Q: What does GAM give for CrFe2ZnN (P4/mmm) (remark: doubtful)?
A: The formation energy is 0.2 eV per atom.

Q: What does r²SCAN+rVV10 give for C10H7As3 (P-1)?
A: The formation energy is 0.2 eV per atom.

Task: estimate the PET-OMAD-S+D3(BJ) (machine-learned potential) result for HfSnPt2S8 (C2/m) (C2/m-ordered, unlike-pair fraction 33%).
Answer: formation energy -0.8 eV per atom

Q: What does r2SCAN give for Sr4Ga3Ge (Pmm2)?
A: The formation energy is -0.6 eV per atom.

Q: What does r2SCAN give for CoPt2 (I41/amd) (moments aligned ferromagnetically)?
A: The formation energy is -0.1 eV per atom.

Task: estimate the SevenNet-l3i5 (machine-learned potential) result for Mn5Fe2Ni7 (P4/mmm).
Answer: formation energy -0.1 eV per atom

Task: estimate the r²SCAN+SOC result for V5W3Pd4 (I4mm) (I4mm-ordered, unlike-pair fraction 50%) (remark: doubtful: it includes the strain energy of another functional's geometry).
Answer: formation energy 0.0 eV per atom

Q: What does MACE-MPA-0 (machine-learned potential) give for FeCo3Pd3 (R3m)?
A: The formation energy is 0.1 eV per atom.